First-principles data

Crystal  Symmetry  System  Functional  Remark  Result
monoclinic La<sub>4</sub>Pd<sub>2</sub>Sn<sub>5</sub>  C2/m, #12  -  BEEF-vdW  -  density of states within about 0.4 eV of the Fermi level 0.562 states/eV per atom
cubic NpCo<sub>2</sub>  Fd-3m, #227  La<sub>Np</sub>, x_La = 12.5%  r²SCAN  doubtful  density of states within about 0.4 eV of the Fermi level 1.461 states/eV per atom; spin polarisation near the Fermi level 58.00 %; net spin moment of the cell 12.64 μB; largest spin moment on one atom 3.638 μB
trigonal NiAuSnSb  P3m1, #156  Cd<sub>Sn</sub>, site fraction 1/9  MS-B86bl  -  density of states within about 0.4 eV of the Fermi level 0.449 states/eV per atom
orthorhombic Nb<sub>3</sub>Mo<sub>13</sub>  Amm2, #38  -  r²SCAN  -  density of states within about 0.4 eV of the Fermi level 0.517 states/eV per atom